Computed values

Compound & Space group & System & Method & Result \\
\hline
Mo₃S₄ & R3̄ & ε_[11̄00] = -1.5%, uniaxial & BEEF-vdW & elastic strain energy 1.049 meV per atom; uniaxial stress (+ tensile, − compressive) -1.014 GPa \\
Rb4HfSe4 & I-42m & +1.5% biaxial strain in the (001) plane & DFT (PBEsol) & elastic strain energy 1.174 meV per atom; mean biaxial stress (tension positive) 0.365 GPa \\
Co₄CuSe₈ & F4̄3m & +0.5% equibiaxial strain in (111) & PET-OMat-S (machine-learned potential) & elastic strain energy 0.245 meV per atom; mean biaxial stress (tension positive) 0.409 GPa \\
Sc5AgS8 & F-43m & +1% biaxial strain in the (111) plane, other dimensions held & DFT (r2SCAN) & elastic strain energy 2.141 meV per atom; mean biaxial stress (tension positive) 1.667 GPa \\
In₃VO₇ & R3m & -1% equibiaxial strain in (0001) & PET-MAD-S 1.6+D3(BJ) (machine-learned potential) & elastic strain energy 0.597 meV per atom; mean biaxial stress (tension positive) -0.643 GPa \\
diindium trioxide & Cmc2₁ & +3% (001) biaxial strain, out-of-plane dimension fixed & DFT (r2SCAN) & elastic strain energy 13.64 meV per atom; mean biaxial stress (tension positive) 3.728 GPa \\
SnGe4Si7 & Cm & -3% biaxial strain in the (010) plane & GFN1-xTB (tight binding) & elastic strain energy 19.16 meV per atom; mean biaxial stress (tension positive) -4.142 GPa \\
VB₃ & R3̄m & ε_[11̄00] = -0.8%, uniaxial & PET-MAD-S 1.6 (machine-learned potential) & elastic strain energy 0.799 meV per atom; uniaxial stress (+ tensile, − compressive) -4.117 GPa \\